Computed values

AgCu2TaSe4 (P-42m), electrons by r2SCAN + spin-orbit coupling → thermoelectric power at room temperature and a carrier density of 1e+18 cm⁻³ -533 μV/K, thermoelectric power at room temperature and a carrier density of 1e+19 cm⁻³ -337 μV/K, thermoelectric power at room temperature and a carrier density of 1e+20 cm⁻³ -166 μV/K, thermoelectric power at room temperature and a carrier density of 1e+21 cm⁻³ -77 μV/K
Sr2PN3 (Cmce), electrons by HSE06 + spin-orbit coupling → thermoelectric power at room temperature and a carrier density of 1e+18 cm⁻³ -437 μV/K, thermoelectric power at room temperature and a carrier density of 1e+19 cm⁻³ -247 μV/K, thermoelectric power at room temperature and a carrier density of 1e+20 cm⁻³ -112 μV/K, thermoelectric power at room temperature and a carrier density of 1e+21 cm⁻³ -38 μV/K
Ga2Al2As2O9 (Pbam), n-type carriers by r2SCAN + spin-orbit coupling → thermoelectric power at room temperature and a carrier density of 1e+18 cm⁻³ -472 μV/K, thermoelectric power at room temperature and a carrier density of 1e+19 cm⁻³ -277 μV/K, thermoelectric power at room temperature and a carrier density of 1e+20 cm⁻³ -108 μV/K, thermoelectric power at room temperature and a carrier density of 1e+21 cm⁻³ -24 μV/K